SrTa2O6 in C2/m by DFT (LDA) → structural energy difference relative to the P4/mmm form 69.23 meV/atom
NiAu3 in I4/mmm, no. 139 by hybrid DFT (HSE06) (remark: doubtful: it includes the strain energy of another functional's geometry) → structural energy difference relative to the P4/mmm form 36.94 meV/atom
Mg3BN3 (magnesium boron nitride) in P4/mmm, no. 123, relaxed from Pmmm by DFT (r2SCAN) → structural energy difference relative to the P4/mmm form 0.00 meV/atom
Nb3In in Cmcm, no. 63 by PET-OMat-S (machine-learned potential) → structural energy difference relative to the P4/mmm form 10.53 meV/atom
ordered Mg0.5Zn0.5O in R-3m, no. 166 by DFT-PBEsol → structural energy difference relative to the P4/mmm form 4.67 meV/atom
Ni2CuAl in Fm-3m, no. 225 by DFT (LDA) (remark: doubtful: it includes the strain energy of another functional's geometry) → structural energy difference relative to the P4/mmm form 32.72 meV/atom
TaPt in R-3m by HSE12s (remark: doubtful: it includes the strain energy of another functional's geometry) → structural energy difference relative to the P4/mmm form 348.6 meV/atom
ordered Sr0.5Ca0.5Te in R-3m, no. 166 by mBEEF → structural energy difference relative to the P4/mmm form -13.53 meV/atom